Simulation summary

formula & symmetry & case & theory & remark & result \\
\hline
corundum (alumina) & - & Mo on the Al site, M$_{tot}$ = 2 μ_B at q = -1, M$_{tot}$ = 1 μ_B at q = -2 & DD-r2SCAN & such values missed their lab check & vertical photoionization energy (electron release from charge -2) 2.35 eV; vertical emission energy if radiative (hole capture at charge -2) 7.80 eV \\
anatase TiO2 & I41/amd & Cr on Ti's site, net spin 2 μB at charge +2 and 1 μB at charge +1 & HSE06 & the same atoms are lower as another defect; the spin is unsure; the host also self-traps holes; such energies were too low in their lab check & vertical photoionization energy (hole release from charge +2) 2.08 eV \\
InGaZnO$_4$ (IGZO) & P2/m, no. 10 & complex formed by Sn on the In site and W on the In site, ordered cations, on the In site with 6 O neighbours (mean 2.19 Å) and the In site with 6 O neighbours (mean 2.19 Å), spin 1 μB at q = +3 and 2 μB at q = +2, metastable configuration at q = +3 & HSE06 & the pair isn't bound at some charges; such energies were too low in their lab check & vertical photoionization energy (electron release from charge +2) 1.78 eV; vertical emission energy if radiative (hole capture at charge +2) 1.24 eV \\
BN & F-43m & N on B's site, net spin 0 μB at charge 0 and 1 μB at charge -1 & HSE06 & a lower electronic state was found; such energies were too low in their lab check & vertical photoionization energy (electron release from charge -1) 3.07 eV; vertical emission energy if radiative (hole capture at charge -1) 2.72 eV \\
zinc-blende SiGe & - & complex formed by B on the Si site and a vacant Si site, chemically ordered alloy, total spin moment of 1 μ_B in the -2 charge state and 0 μ_B in the -3 charge state & DD-r2SCAN & the spin is unsure; the same atoms are lower as another defect; a lower electronic state was found; the pair isn't bound at some charges; such values missed their lab check & vertical photoionization energy (electron release from charge -3) 0.21 eV; vertical emission energy if radiative (hole capture at charge -3) 0.88 eV \\
c-indium oxide & - & Br on the O site, M$_{tot}$ = 0 μ_B at q = +3, M$_{tot}$ = 1 μ_B at q = +2 & r2SCAN & one charge would lose its carrier to a band; the host also self-traps holes; such energies were too low in their lab check & vertical photoionization energy (hole release from charge +3) 1.25 eV \\
zinc-blende GaAs & F-43m & Si on As's site next to a vacancy of As, net spin 0 μB at charge 0 and 1 μB at charge -1 & r2SCAN & one charge is never the lowest (negative U); such energies were too low in their lab check & vertical photoionization energy (electron release from charge -1) 0.47 eV; vertical emission energy if radiative (hole capture at charge -1) 0.48 eV \\
β-silicon nitride & - & C on the Si site, M$_{tot}$ = 0 μ_B at q = 0, M$_{tot}$ = 1 μ_B at q = -1 & HISS & one charge is never the lowest (negative U); such values missed their lab check & vertical photoionization energy (electron release from charge -1) 3.72 eV; vertical emission energy if radiative (hole capture at charge -1) 2.90 eV \\
HfZrO$_4$ (HZO) & Pc, no. 7 & complex formed by Ta on the Hf site and H in an interstitial position, M$_{tot}$ = 0 μ_B at q = -2, M$_{tot}$ = 1 μ_B at q = -3 & r2SCAN & such energies were too low in their lab check & vertical photoionization energy (electron release from charge -3) 0.83 eV \\
quartz (silica) & P3$_2$21, no. 154 & complex formed by P on the Si site and P on the Si site, M$_{tot}$ = 0 μ_B at q = +2, M$_{tot}$ = 1 μ_B at q = +1 & HISS & one charge is never the lowest (negative U); the pair isn't bound at some charges; such values missed their lab check & vertical photoionization energy (electron release from charge +1) 7.47 eV; vertical emission energy if radiative (hole capture at charge +1) 1.50 eV \\
monoclinic hafnium oxide & - & complex formed by a vacant O site and H in an interstitial position, O site type: 3 × Hf at mean 2.08 Å, spin polarization 1 μB at q = 0 and 0 μB at q = -1, metastable minimum used for q = -1 & HSE06 & one charge is never the lowest (negative U); such energies were too low in their lab check & vertical photoionization energy (electron release from charge -1) 2.20 eV \\
antiferrodistortive strontium titanate & - & Au on the Ti site, M$_{tot}$ = 1 μ_B at q = -2, M$_{tot}$ = 0 μ_B at q = -3 & HSE06 & one charge is never the lowest (negative U); depends on the cell's size; may include a distortion of the host itself; such energies were too low in their lab check & vertical photoionization energy (electron release from charge -3) 2.60 eV; vertical emission energy if radiative (hole capture at charge -3) 0.75 eV \\